First-principles data

r2SCAN meta-GGA gives Al3GaNb2Zr3 (space group P63/mcm) a computed electronic band gap of 0.00 eV.